Relaxed structures from a DFT study of Mn substituting for Si at the coincidence interface of C54 TiSi2(001) with N-terminated wurtzite AlN(000-1)

They can include metastable forms and reference structures, such as a clean host or a free molecule. Learned potentials proposed many of the starting structures, and made any amorphous part.

A periodic cell (Al36MnN36Si53Ti27, net moment 3.2 μB), relaxed in r2SCAN with the first 30 atoms held:
153
Lattice="9.5153 0 0 4.7153 8.2648 0 1.3035 1.5472 25.1302" pbc="T T T"
N 5.257 5.02 20.749
N 11.582 5.033 20.733
N 3.676 2.253 20.753
N 8.428 5.037 20.828
N 9.986 7.765 20.846
N 6.824 7.767 20.883
N 6.841 2.275 20.965
N 10.032 2.282 20.958
N 13.161 7.754 20.977
Al 5.184 3.232 21.401
Al 11.701 3.245 21.384
Al 13.188 5.826 21.388
Al 6.824 5.908 21.403
Al 10.04 5.924 21.361
Al 8.422 8.72 21.412
Al 8.44 3.239 21.493
Al 11.546 8.679 21.51
Al 14.779 8.69 21.547
Si 3.765 4.089 23.588
Si 6.241 5.48 23.874
Si 10.752 5.456 23.879
Si 8.463 9.466 23.87
Ti 6.246 2.646 23.952
Ti 10.914 2.659 24.007
Si 8.569 3.918 23.984
Ti 8.534 6.824 24.014
Ti 13.298 6.858 23.999
Si 6.066 8.249 24.015
Si 11.073 8.272 23.987
Si 13.356 9.537 24.123
Ti 10.837 3.188 0.836
Si 1.393 0.455 0.945
Si 3.642 1.798 0.886
Ti 6.073 3.195 0.948
Si 3.73 4.586 0.939
Ti 8.421 7.321 0.933
Si 6.097 0.447 0.993
Si 8.444 1.79 0.995
Si 8.489 4.589 0.954
Si 6.01 5.936 0.977
Si 10.786 5.929 0.987
Ti 13.196 7.317 1.084
Si 3.747 0.474 3.064
Si 8.491 0.468 3.137
Si 1.284 1.817 3.051
Si 6.039 1.805 3.097
Ti 3.701 3.18 3.069
Ti 8.442 3.205 3.096
Si 10.868 4.547 3.061
Si 6.102 4.585 3.104
Si 3.653 5.892 3.133
Si 8.402 5.943 3.087
Ti 6.047 7.332 3.098
Ti 10.815 7.315 3.114
Ti 2.513 1.134 5.203
Ti 7.272 1.143 5.225
Si 4.922 2.545 5.227
Si 9.684 2.521 5.193
Si 2.469 3.851 5.21
Si 7.228 3.872 5.239
Ti 4.88 5.252 5.242
Ti 9.633 5.254 5.197
Si 7.28 6.644 5.216
Si 12.035 6.637 5.225
Si 4.836 7.992 5.227
Si 9.575 8.015 5.21
Ti 9.644 1.135 7.317
Si 9.631 3.879 7.338
Si 9.622 6.649 7.314
Si 7.223 8.003 7.344
Si 11.988 8.004 7.317
Ti 4.854 1.147 7.352
Si 2.569 2.538 7.355
Si 7.28 2.511 7.375
Si 4.829 3.837 7.391
Ti 12.07 5.238 7.356
Ti 7.238 5.275 7.385
Si 4.886 6.66 7.371
Si 10.811 5.903 9.325
Si 10.819 8.753 9.339
Si 6.09 8.655 9.376
Si 8.448 1.714 9.543
Ti 10.764 3.109 9.498
Ti 6.177 3.328 9.535
Si 8.559 4.606 9.466
Ti 8.441 7.306 9.537
Ti 13.147 7.312 9.502
Si 6.017 6.072 9.563
Si 3.622 1.85 9.699
Si 3.763 4.519 9.715
Mn 9.83 0.797 11.53
Si 7.285 5.567 11.55
Ti 8.422 3.207 11.612
Ti 9.86 5.804 11.55
Ti 11.778 8.843 11.583
Si 12.554 5.944 11.686
Si 9.083 8.707 11.672
Si 5.539 2.604 11.778
Si 11.315 3.682 11.799
N 3.645 5.923 13.44
N 6.798 5.922 13.355
N 8.446 8.704 13.425
N 5.247 3.144 13.489
N 2.101 3.21 13.525
N 5.269 8.709 13.487
N 8.452 3.169 13.631
N 11.648 8.646 13.639
N 9.965 5.966 13.662
Al 6.834 7.767 13.937
Al 3.662 2.252 14.043
Al 5.234 5.007 13.955
Al 8.409 5.011 14.045
Al 6.895 2.211 14.08
Al 10.025 2.24 14.084
Al 11.553 5.063 14.091
Al 10.046 7.772 14.086
Al 13.236 7.767 14.054
N 3.673 2.255 15.932
N 5.251 5.01 15.877
N 6.839 7.762 15.873
N 6.853 2.254 15.974
N 10.036 2.25 15.973
N 8.392 5.011 15.959
N 11.606 5.018 15.977
N 9.999 7.796 15.982
N 13.205 7.757 15.958
Al 2.089 3.177 16.505
Al 5.275 3.174 16.478
Al 8.434 3.176 16.507
Al 3.682 5.94 16.494
Al 6.83 5.943 16.475
Al 9.985 5.947 16.464
Al 5.26 8.679 16.513
Al 8.403 8.678 16.493
Al 11.604 8.686 16.511
N 5.278 3.177 18.372
N 8.441 3.173 18.431
N 11.6 3.175 18.387
N 9.998 5.945 18.364
N 6.835 5.952 18.37
N 13.192 5.952 18.381
N 8.399 8.681 18.384
N 11.602 8.694 18.438
N 14.758 8.693 18.435
Al 3.682 2.256 18.896
Al 5.26 5.019 18.896
Al 8.424 5.026 18.925
Al 11.59 5.027 18.869
Al 9.996 7.77 18.937
Al 6.855 2.264 18.995
Al 10.031 2.264 19.004
Al 6.826 7.77 18.98
Al 13.179 7.767 19.014

A periodic cell (Al36MnN36Si53Ti27, net moment 2.3 μB), relaxed in r2SCAN with the first 30 atoms held:
153
Lattice="9.5153 0 0 4.7153 8.2648 0 1.3035 1.5472 25.1302" pbc="T T T"
N 5.257 5.02 20.749
N 11.582 5.033 20.733
N 3.676 2.253 20.753
N 8.428 5.037 20.828
N 9.986 7.765 20.846
N 6.824 7.767 20.883
N 6.841 2.275 20.965
N 10.032 2.282 20.958
N 13.161 7.754 20.977
Al 5.184 3.232 21.401
Al 11.701 3.245 21.384
Al 13.188 5.826 21.388
Al 6.824 5.908 21.403
Al 10.04 5.924 21.361
Al 8.422 8.72 21.412
Al 8.44 3.239 21.493
Al 11.546 8.679 21.51
Al 14.779 8.69 21.547
Si 3.765 4.089 23.588
Si 6.241 5.48 23.874
Si 10.752 5.456 23.879
Si 8.463 9.466 23.87
Ti 6.246 2.646 23.952
Ti 10.914 2.659 24.007
Si 8.569 3.918 23.984
Ti 8.534 6.824 24.014
Ti 13.298 6.858 23.999
Si 6.066 8.249 24.015
Si 11.073 8.272 23.987
Si 13.356 9.537 24.123
Ti 10.852 3.211 0.838
Si 1.405 0.479 0.945
Si 3.657 1.822 0.891
Ti 6.089 3.222 0.944
Si 3.747 4.61 0.94
Ti 8.435 7.345 0.939
Si 6.11 0.47 0.992
Si 8.459 1.818 0.993
Si 8.506 4.614 0.954
Si 6.024 5.958 0.98
Si 10.802 5.951 0.992
Ti 13.211 7.341 1.084
Si 3.77 0.503 3.073
Si 8.521 0.499 3.13
Si 1.311 1.847 3.059
Si 6.06 1.836 3.091
Ti 3.721 3.21 3.075
Ti 8.466 3.234 3.097
Si 6.129 4.615 3.1
Si 10.891 4.578 3.069
Si 3.675 5.92 3.135
Si 8.427 5.968 3.101
Ti 10.842 7.347 3.117
Ti 6.077 7.36 3.097
Ti 2.547 1.182 5.22
Ti 7.303 1.191 5.209
Si 4.96 2.59 5.22
Si 9.709 2.566 5.199
Si 2.506 3.903 5.227
Si 7.267 3.914 5.243
Ti 4.919 5.301 5.24
Ti 9.673 5.302 5.216
Si 7.32 6.705 5.231
Si 12.075 6.694 5.228
Si 4.868 8.039 5.221
Si 9.617 8.059 5.226
Ti 9.744 1.169 7.321
Si 9.661 6.707 7.333
Si 12.082 8.096 7.342
Ti 4.874 1.204 7.353
Si 2.628 2.614 7.365
Si 7.334 2.552 7.362
Si 4.879 3.892 7.382
Si 9.691 3.915 7.36
Ti 7.293 5.328 7.385
Ti 12.114 5.318 7.364
Si 4.963 6.728 7.359
Si 7.257 8.051 7.395
Si 6.182 0.635 9.306
Si 10.846 5.994 9.364
Mn 8.457 1.779 9.498
Ti 10.855 3.179 9.518
Si 8.602 4.568 9.466
Si 6.084 6.106 9.529
Ti 13.246 7.332 9.541
Ti 6.2 3.389 9.555
Si 3.833 4.657 9.619
Ti 8.484 7.347 9.564
Si 6.048 8.706 9.565
Si 3.704 1.98 9.822
Si 7.293 5.569 11.546
Si 9.562 0.752 11.556
Ti 8.444 3.243 11.648
Ti 9.852 5.783 11.592
Ti 11.63 8.534 11.594
Si 12.526 5.905 11.7
Si 9.04 8.639 11.702
Si 5.547 2.495 11.75
Si 11.341 3.701 11.83
N 6.773 5.904 13.353
N 5.235 8.692 13.355
N 8.411 8.677 13.437
N 5.243 3.09 13.464
N 2.091 3.178 13.539
N 3.641 5.891 13.457
N 8.42 3.138 13.64
N 9.945 5.924 13.709
N 11.631 8.614 13.664
Al 5.225 4.962 13.945
Al 6.809 7.74 13.909
Al 3.655 2.225 14.044
Al 13.209 7.724 14.047
Al 6.872 2.172 14.09
Al 10.011 2.228 14.062
Al 8.382 4.989 14.052
Al 11.541 5.038 14.107
Al 10.022 7.736 14.084
N 6.807 7.752 15.847
N 3.664 2.235 15.932
N 5.241 4.981 15.87
N 13.206 7.741 15.946
N 6.84 2.231 15.979
N 10.024 2.219 15.951
N 8.371 4.989 15.965
N 11.597 4.997 15.987
N 9.981 7.777 15.983
Al 2.078 3.154 16.501
Al 5.264 3.153 16.483
Al 8.421 3.155 16.505
Al 3.677 5.918 16.49
Al 6.811 5.926 16.468
Al 9.97 5.926 16.458
Al 5.247 8.662 16.527
Al 8.386 8.661 16.486
Al 11.591 8.664 16.507
N 5.271 3.166 18.375
N 8.436 3.16 18.427
N 11.59 3.161 18.384
N 6.825 5.946 18.364
N 9.989 5.934 18.36
N 13.187 5.943 18.377
N 8.387 8.67 18.378
N 11.596 8.68 18.434
N 14.749 8.683 18.437
Al 3.675 2.246 18.896
Al 5.254 5.01 18.897
Al 8.417 5.017 18.923
Al 11.583 5.017 18.866
Al 9.988 7.759 18.934
Al 6.849 2.253 18.996
Al 10.024 2.256 19.01
Al 6.819 7.761 18.983
Al 13.171 7.756 19.018

A slab (Al36MnN36Si53Ti27, net moment 5.9 μB), relaxed in r2SCAN with the first 30 atoms held:
153
Lattice="9.5153 0 0 4.7153 8.2648 0 0 0 36.82" pbc="T T F"
N 11.582 5.033 13.535
N 3.676 2.253 13.556
N 5.257 5.02 13.551
N 8.428 5.037 13.63
N 9.986 7.765 13.648
N 6.824 7.767 13.685
N 6.841 2.275 13.767
N 10.032 2.282 13.76
N 13.161 7.754 13.779
Al 3.707 0.455 14.214
Al 2.186 3.245 14.186
Al 5.184 3.232 14.203
Al 3.673 5.826 14.19
Al 6.824 5.908 14.205
Al 10.04 5.924 14.163
Al 0.548 0.425 14.349
Al 6.831 0.414 14.312
Al 8.44 3.239 14.296
Si 3.765 4.089 16.39
Si 3.748 1.201 16.672
Si 6.241 5.48 16.676
Si 10.752 5.456 16.682
Si 6.358 0.007 16.789
Ti 6.246 2.646 16.754
Ti 10.914 2.659 16.809
Si 8.569 3.918 16.786
Ti 8.534 6.824 16.816
Ti 13.298 6.858 16.801
Si 6.066 8.249 16.817
Si 8.641 1.272 16.925
N 3.696 0.432 6.528
N 8.441 3.187 6.5
N 3.669 5.942 6.546
N 0.526 0.437 6.556
N 6.869 0.432 6.555
N 2.096 3.186 6.564
N 5.265 3.187 6.576
N 6.841 5.941 6.558
N 10.013 5.938 6.577
Al 3.643 2.225 6.865
Al 6.912 2.297 6.88
Al 10.008 2.321 6.859
Al 8.395 4.972 6.863
Al 11.655 5.005 6.869
Al 5.234 5.071 6.87
Al 13.173 7.72 6.882
Al 6.878 7.773 6.861
Al 9.947 7.809 6.881
N 6.842 2.248 8.828
N 10.021 2.239 8.833
N 3.698 2.281 8.841
N 5.267 4.997 8.841
N 8.436 5.028 8.835
N 11.573 5.024 8.845
N 6.791 7.783 8.83
N 10.029 7.77 8.83
N 13.169 7.815 8.829
Al 3.69 0.428 9.231
Al 3.666 5.951 9.218
Al 0.517 0.437 9.348
Al 6.874 0.435 9.345
Al 2.085 3.178 9.252
Al 5.274 3.177 9.316
Al 8.442 3.177 9.264
Al 6.841 5.947 9.271
Al 10.006 5.944 9.311
N 3.693 0.417 11.196
N 2.082 3.177 11.205
N 5.286 3.175 11.234
N 3.671 5.964 11.188
N 6.847 5.952 11.211
N 10.001 5.952 11.223
N 0.515 0.435 11.294
N 6.877 0.437 11.289
N 8.438 3.177 11.253
Al 11.599 5.026 11.629
Al 3.679 2.254 11.653
Al 5.259 5.029 11.65
Al 8.423 5.027 11.694
Al 6.833 7.773 11.733
Al 9.986 7.777 11.714
Al 6.856 2.273 11.765
Al 10.032 2.275 11.756
Al 13.173 7.762 11.775
Si 4.941 3.345 18.822
Ti 12.135 4.735 18.784
Ti 5.009 0.601 18.872
Si 2.698 1.999 18.875
Si 7.398 1.992 18.928
Si 9.738 3.337 18.929
Ti 7.374 4.737 18.891
Si 5.034 6.125 18.875
Si 9.793 6.128 18.888
Si 7.31 7.479 18.909
Si 12.085 7.475 18.921
Ti 9.779 0.597 19.028
Ti 2.629 0.613 21.034
Si 5.057 2.01 21.011
Si 2.582 3.357 20.996
Ti 5.005 4.718 21.018
Ti 9.746 4.748 21.041
Si 7.402 6.128 21.043
Si 12.168 6.095 21.006
Si 9.711 7.481 21.022
Ti 7.403 0.595 21.056
Si 9.788 2.02 21.085
Si 7.343 3.343 21.053
Si 4.956 7.435 21.078
Ti 3.822 2.677 23.137
Si 3.778 5.41 23.148
Ti 10.942 6.799 23.147
Si 8.582 8.172 23.137
Si 1.42 1.283 23.174
Si 6.164 1.264 23.175
Ti 8.567 2.686 23.196
Si 6.226 4.089 23.192
Si 10.981 4.06 23.157
Si 8.525 5.413 23.176
Ti 6.182 6.794 23.189
Si 13.342 8.187 23.17
Si 3.831 1.245 25.219
Si 8.583 1.25 25.306
Ti 6.192 2.672 25.313
Ti 10.951 2.679 25.311
Si 3.845 4.09 25.282
Si 8.534 4.101 25.348
Si 10.929 5.416 25.287
Ti 8.543 6.807 25.306
Ti 13.334 6.787 25.283
Si 11.017 8.14 25.341
Si 6.192 8.207 25.308
Si 6.126 5.414 25.402
Ti 4.988 0.647 27.374
Si 7.407 1.81 27.389
Si 2.769 1.901 27.356
Si 9.656 3.397 27.433
Si 4.967 3.46 27.449
Si 9.948 6.26 27.395
Ti 9.862 0.683 27.484
Ti 12.1 4.619 27.471
Si 7.267 7.485 27.457
Ti 7.367 4.747 27.647
Si 4.849 6.196 27.592
Mn 12.161 7.513 27.604
Si 1.558 2.602 29.216
Si 6.211 2.772 29.373
Si 8.47 6.743 29.381
Ti 10.134 4.879 29.532
Ti 8.644 2.217 29.578
Ti 10.898 8.167 29.639
Si 12.409 5.992 29.693
Si 13.562 7.951 29.717
Si 7.663 4.55 30.308

A slab (Al36MnN36Si53Ti27, net moment 9.7 μB), relaxed in r2SCAN with the first 30 atoms held:
153
Lattice="9.5153 0 0 4.7153 8.2648 0 0 0 36.82" pbc="T T F"
N 11.582 5.033 13.535
N 3.676 2.253 13.556
N 5.257 5.02 13.551
N 8.428 5.037 13.63
N 9.986 7.765 13.648
N 6.824 7.767 13.685
N 6.841 2.275 13.767
N 10.032 2.282 13.76
N 13.161 7.754 13.779
Al 3.707 0.455 14.214
Al 2.186 3.245 14.186
Al 5.184 3.232 14.203
Al 3.673 5.826 14.19
Al 6.824 5.908 14.205
Al 10.04 5.924 14.163
Al 0.548 0.425 14.349
Al 6.831 0.414 14.312
Al 8.44 3.239 14.296
Si 3.765 4.089 16.39
Si 3.748 1.201 16.672
Si 6.241 5.48 16.676
Si 10.752 5.456 16.682
Si 6.358 0.007 16.789
Ti 6.246 2.646 16.754
Ti 10.914 2.659 16.809
Si 8.569 3.918 16.786
Ti 8.534 6.824 16.816
Ti 13.298 6.858 16.801
Si 6.066 8.249 16.817
Si 8.641 1.272 16.925
N 3.696 0.432 6.529
N 8.441 3.187 6.5
N 3.669 5.942 6.546
N 0.526 0.437 6.556
N 6.869 0.432 6.555
N 2.096 3.186 6.564
N 5.265 3.187 6.576
N 6.841 5.941 6.559
N 10.014 5.939 6.577
Al 3.642 2.225 6.865
Al 6.912 2.297 6.88
Al 10.008 2.321 6.859
Al 8.395 4.972 6.864
Al 11.655 5.005 6.869
Al 5.234 5.07 6.871
Al 13.173 7.72 6.882
Al 6.877 7.774 6.862
Al 9.947 7.809 6.881
N 6.842 2.248 8.829
N 10.021 2.239 8.833
N 3.698 2.281 8.842
N 5.267 4.997 8.842
N 8.436 5.028 8.835
N 11.573 5.024 8.845
N 6.791 7.783 8.83
N 10.029 7.77 8.83
N 13.168 7.815 8.829
Al 3.69 0.428 9.231
Al 3.665 5.951 9.218
Al 0.517 0.438 9.348
Al 6.874 0.435 9.345
Al 2.085 3.178 9.252
Al 5.274 3.177 9.316
Al 8.442 3.177 9.264
Al 6.841 5.947 9.271
Al 10.006 5.944 9.311
N 3.693 0.416 11.196
N 2.082 3.177 11.205
N 5.286 3.175 11.234
N 3.671 5.964 11.188
N 6.847 5.952 11.212
N 10.001 5.953 11.223
N 0.515 0.435 11.294
N 6.877 0.437 11.29
N 8.438 3.177 11.253
Al 11.599 5.026 11.628
Al 3.679 2.254 11.653
Al 5.259 5.029 11.65
Al 8.423 5.027 11.694
Al 6.833 7.773 11.733
Al 9.986 7.777 11.714
Al 6.856 2.273 11.764
Al 10.032 2.275 11.756
Al 13.174 7.762 11.775
Si 4.943 3.349 18.82
Ti 12.135 4.735 18.78
Ti 5.009 0.601 18.87
Si 2.697 1.999 18.872
Si 7.4 1.994 18.929
Si 9.736 3.336 18.93
Ti 7.375 4.737 18.893
Si 5.034 6.124 18.877
Si 9.793 6.127 18.888
Si 7.31 7.477 18.909
Si 12.086 7.475 18.919
Ti 9.78 0.596 19.03
Ti 2.629 0.615 21.029
Si 5.054 2.013 21
Si 2.584 3.358 20.989
Ti 5.009 4.717 21.023
Ti 9.744 4.748 21.042
Si 7.399 6.133 21.049
Si 12.172 6.092 21.002
Si 9.708 7.484 21.018
Ti 7.409 0.592 21.051
Si 9.791 2.018 21.087
Si 7.34 3.347 21.06
Si 4.96 7.434 21.089
Si 6.167 1.283 23.149
Ti 3.827 2.682 23.126
Si 10.987 4.043 23.145
Ti 10.94 6.788 23.133
Si 8.572 8.178 23.131
Si 1.425 1.274 23.177
Ti 8.57 2.683 23.197
Si 6.23 4.093 23.216
Si 3.777 5.411 23.156
Si 8.514 5.41 23.179
Ti 6.178 6.783 23.211
Si 13.343 8.19 23.18
Si 3.824 1.264 25.206
Si 10.999 8.176 25.239
Si 8.565 1.276 25.319
Ti 6.19 2.647 25.317
Ti 10.958 2.673 25.315
Si 3.861 4.084 25.278
Si 8.539 4.098 25.344
Si 10.937 5.387 25.254
Ti 8.569 6.824 25.292
Ti 13.327 6.804 25.304
Si 6.191 8.204 25.317
Si 6.109 5.429 25.516
Ti 5.019 0.597 27.315
Si 2.799 1.887 27.366
Si 9.692 3.397 27.443
Ti 12.098 4.625 27.449
Si 9.859 6.129 27.357
Ti 9.856 0.747 27.472
Si 7.393 1.919 27.46
Si 5.002 3.57 27.457
Si 12.232 7.43 27.475
Si 7.217 7.472 27.455
Ti 7.469 4.721 27.655
Mn 4.974 6.18 27.954
Si 1.608 2.644 29.239
Si 8.591 6.864 29.334
Si 6.234 2.893 29.438
Ti 6.334 0.143 29.504
Ti 10.131 4.903 29.539
Ti 8.677 2.34 29.613
Si 12.403 6.084 29.585
Si 13.626 8.032 29.653
Si 7.678 4.659 30.335

A slab (Al36MnN36Si53Ti27, net moment 9.4 μB), relaxed in r2SCAN with the first 30 atoms held:
153
Lattice="9.5153 0 0 4.7153 8.2648 0 0 0 36.82" pbc="T T F"
N 11.582 5.033 13.535
N 3.676 2.253 13.556
N 5.257 5.02 13.551
N 8.428 5.037 13.63
N 9.986 7.765 13.648
N 6.824 7.767 13.685
N 6.841 2.275 13.767
N 10.032 2.282 13.76
N 13.161 7.754 13.779
Al 3.707 0.455 14.214
Al 2.186 3.245 14.186
Al 5.184 3.232 14.203
Al 3.673 5.826 14.19
Al 6.824 5.908 14.205
Al 10.04 5.924 14.163
Al 0.548 0.425 14.349
Al 6.831 0.414 14.312
Al 8.44 3.239 14.296
Si 3.765 4.089 16.39
Si 3.748 1.201 16.672
Si 6.241 5.48 16.676
Si 10.752 5.456 16.682
Si 6.358 0.007 16.789
Ti 6.246 2.646 16.754
Ti 10.914 2.659 16.809
Si 8.569 3.918 16.786
Ti 8.534 6.824 16.816
Ti 13.298 6.858 16.801
Si 6.066 8.249 16.817
Si 8.641 1.272 16.925
N 3.696 0.432 6.528
N 8.441 3.187 6.5
N 3.669 5.942 6.546
N 0.526 0.437 6.555
N 6.869 0.432 6.555
N 2.096 3.186 6.564
N 5.265 3.187 6.576
N 6.841 5.941 6.559
N 10.013 5.939 6.577
Al 3.642 2.225 6.865
Al 6.913 2.297 6.88
Al 10.008 2.321 6.859
Al 8.395 4.972 6.864
Al 11.655 5.005 6.869
Al 5.234 5.071 6.87
Al 13.173 7.72 6.882
Al 6.878 7.774 6.861
Al 9.947 7.809 6.881
N 6.842 2.248 8.828
N 10.021 2.239 8.833
N 3.698 2.281 8.841
N 5.267 4.997 8.842
N 8.436 5.028 8.835
N 11.573 5.024 8.845
N 6.791 7.783 8.83
N 10.029 7.77 8.83
N 13.168 7.815 8.829
Al 3.69 0.428 9.231
Al 3.665 5.951 9.218
Al 0.517 0.438 9.348
Al 6.874 0.435 9.345
Al 2.085 3.178 9.252
Al 5.274 3.177 9.316
Al 8.442 3.177 9.264
Al 6.841 5.947 9.271
Al 10.006 5.944 9.311
N 3.693 0.416 11.195
N 2.082 3.177 11.205
N 5.285 3.175 11.234
N 3.671 5.964 11.188
N 6.847 5.952 11.211
N 10.001 5.952 11.223
N 0.515 0.435 11.294
N 6.877 0.437 11.289
N 8.438 3.177 11.253
Al 11.599 5.026 11.629
Al 3.679 2.254 11.653
Al 5.259 5.029 11.65
Al 8.423 5.027 11.694
Al 6.833 7.773 11.733
Al 9.986 7.777 11.714
Al 6.856 2.273 11.764
Al 10.032 2.275 11.756
Al 13.173 7.762 11.775
Si 4.942 3.35 18.822
Ti 12.135 4.735 18.779
Ti 5.008 0.602 18.87
Si 2.699 2.001 18.872
Si 7.398 1.992 18.929
Si 9.737 3.335 18.929
Ti 7.375 4.736 18.892
Si 5.036 6.123 18.878
Si 9.794 6.128 18.886
Si 7.312 7.478 18.909
Si 12.085 7.472 18.922
Ti 9.78 0.595 19.032
Ti 2.628 0.614 21.027
Si 5.053 2.014 20.999
Si 2.586 3.357 20.987
Ti 5.006 4.72 21.029
Ti 9.747 4.75 21.038
Si 7.4 6.133 21.044
Si 12.181 6.089 21.01
Si 9.712 7.484 21.017
Ti 7.412 0.59 21.055
Si 9.79 2.02 21.087
Si 7.346 3.344 21.056
Si 4.954 7.434 21.094
Si 6.166 1.282 23.143
Ti 3.825 2.688 23.131
Si 10.987 4.041 23.14
Ti 10.942 6.793 23.131
Si 8.572 8.183 23.126
Si 1.424 1.276 23.176
Ti 8.569 2.68 23.207
Si 6.226 4.089 23.201
Si 3.778 5.399 23.185
Si 8.524 5.409 23.168
Ti 6.181 6.785 23.205
Si 13.345 8.197 23.2
Si 3.832 1.265 25.21
Si 10.954 5.383 25.231
Si 10.988 8.188 25.234
Ti 6.2 2.648 25.289
Ti 10.93 2.669 25.305
Si 3.867 4.031 25.333
Si 8.545 4.112 25.349
Ti 8.539 6.822 25.282
Ti 13.335 6.815 25.342
Si 6.187 8.212 25.307
Si 8.541 1.294 25.37
Si 6.13 5.38 25.442
Ti 5.037 0.591 27.341
Si 2.886 1.993 27.342
Si 9.832 6.113 27.317
Si 9.676 3.406 27.448
Ti 12.099 4.726 27.442
Si 7.303 7.561 27.448
Ti 9.881 0.733 27.478
Si 7.296 2.065 27.53
Si 12.13 7.467 27.452
Mn 5.005 3.578 27.586
Ti 7.472 4.829 27.683
Si 4.932 6.223 27.702
Si 1.678 2.714 29.2
Si 8.621 6.901 29.34
Ti 6.532 0.354 29.504
Ti 10.214 4.965 29.526
Si 6.327 3.072 29.582
Si 12.436 6.191 29.597
Ti 8.765 2.372 29.654
Si 13.776 8.047 29.708
Si 7.835 4.73 30.396

A slab (Al36MnN36Si53Ti27, net moment 7.2 μB), relaxed in r2SCAN with the first 30 atoms held:
153
Lattice="9.5153 0 0 4.7153 8.2648 0 0 0 36.82" pbc="T T F"
N 11.582 5.033 13.535
N 3.676 2.253 13.556
N 5.257 5.02 13.551
N 8.428 5.037 13.63
N 9.986 7.765 13.648
N 6.824 7.767 13.685
N 6.841 2.275 13.767
N 10.032 2.282 13.76
N 13.161 7.754 13.779
Al 3.707 0.455 14.214
Al 2.186 3.245 14.186
Al 5.184 3.232 14.203
Al 3.673 5.826 14.19
Al 6.824 5.908 14.205
Al 10.04 5.924 14.163
Al 0.548 0.425 14.349
Al 6.831 0.414 14.312
Al 8.44 3.239 14.296
Si 3.765 4.089 16.39
Si 3.748 1.201 16.672
Si 6.241 5.48 16.676
Si 10.752 5.456 16.682
Si 6.358 0.007 16.789
Ti 6.246 2.646 16.754
Ti 10.914 2.659 16.809
Si 8.569 3.918 16.786
Ti 8.534 6.824 16.816
Ti 13.298 6.858 16.801
Si 6.066 8.249 16.817
Si 8.641 1.272 16.925
N 3.696 0.432 6.529
N 8.441 3.187 6.5
N 3.669 5.942 6.546
N 0.526 0.437 6.556
N 6.869 0.432 6.555
N 2.096 3.186 6.564
N 5.265 3.187 6.576
N 6.841 5.941 6.558
N 10.013 5.939 6.577
Al 3.643 2.225 6.866
Al 6.913 2.297 6.88
Al 10.007 2.321 6.859
Al 8.395 4.972 6.864
Al 11.655 5.005 6.869
Al 5.234 5.071 6.87
Al 13.173 7.72 6.882
Al 6.878 7.773 6.862
Al 9.947 7.81 6.881
N 6.842 2.248 8.828
N 10.021 2.239 8.833
N 3.698 2.281 8.841
N 5.267 4.997 8.841
N 8.436 5.028 8.835
N 11.573 5.024 8.845
N 6.79 7.783 8.83
N 10.029 7.77 8.83
N 13.168 7.815 8.829
Al 3.69 0.428 9.231
Al 3.666 5.951 9.218
Al 0.517 0.437 9.348
Al 6.874 0.435 9.345
Al 2.085 3.178 9.252
Al 5.274 3.177 9.316
Al 8.442 3.177 9.264
Al 6.841 5.947 9.271
Al 10.006 5.944 9.311
N 3.693 0.416 11.196
N 2.082 3.177 11.205
N 5.285 3.175 11.234
N 3.671 5.964 11.188
N 6.847 5.952 11.211
N 10.001 5.952 11.223
N 0.515 0.435 11.294
N 6.877 0.437 11.289
N 8.438 3.177 11.253
Al 11.599 5.026 11.629
Al 3.679 2.254 11.653
Al 5.259 5.029 11.65
Al 8.423 5.027 11.694
Al 6.833 7.773 11.733
Al 9.986 7.777 11.714
Al 6.856 2.273 11.764
Al 10.032 2.275 11.756
Al 13.174 7.762 11.775
Si 4.942 3.349 18.822
Ti 12.135 4.734 18.78
Ti 5.008 0.601 18.87
Si 2.698 2.001 18.872
Si 7.398 1.992 18.929
Si 9.737 3.335 18.929
Ti 7.375 4.735 18.892
Si 5.035 6.123 18.878
Si 9.793 6.127 18.886
Si 7.312 7.478 18.908
Si 12.084 7.471 18.922
Ti 9.78 0.595 19.031
Ti 2.627 0.614 21.027
Si 5.051 2.014 21.001
Si 2.586 3.357 20.988
Ti 5.005 4.72 21.029
Ti 9.747 4.75 21.039
Si 7.4 6.132 21.043
Si 12.181 6.088 21.011
Si 9.712 7.484 21.016
Ti 7.41 0.59 21.054
Si 9.789 2.02 21.088
Si 7.345 3.344 21.056
Si 4.952 7.434 21.092
Si 6.165 1.281 23.145
Ti 3.824 2.688 23.134
Si 10.986 4.038 23.141
Ti 10.941 6.791 23.13
Si 8.571 8.181 23.126
Si 1.422 1.275 23.176
Ti 8.566 2.679 23.208
Si 6.225 4.087 23.201
Si 3.776 5.396 23.185
Si 8.523 5.407 23.167
Ti 6.18 6.784 23.2
Si 13.343 8.198 23.198
Si 3.825 1.264 25.209
Si 10.954 5.38 25.229
Si 10.987 8.185 25.231
Ti 6.197 2.649 25.294
Ti 10.925 2.666 25.306
Si 3.878 4.032 25.349
Ti 8.535 6.818 25.279
Ti 13.331 6.815 25.336
Si 6.177 8.207 25.303
Si 8.533 1.292 25.373
Si 8.539 4.112 25.35
Si 6.123 5.384 25.436
Ti 5.024 0.571 27.33
Si 2.857 1.959 27.347
Si 9.828 6.097 27.309
Si 9.666 3.4 27.45
Ti 12.093 4.714 27.445
Si 7.29 7.556 27.445
Ti 9.873 0.726 27.477
Si 7.283 2.064 27.542
Si 12.131 7.455 27.454
Mn 4.973 3.483 27.638
Ti 7.456 4.819 27.683
Si 4.928 6.177 27.665
Si 1.669 2.712 29.205
Si 8.636 6.911 29.324
Ti 6.513 0.373 29.493
Ti 10.21 4.963 29.527
Si 6.329 3.099 29.625
Si 12.419 6.193 29.596
Ti 8.754 2.374 29.66
Si 13.749 8.052 29.695
Si 7.842 4.736 30.403
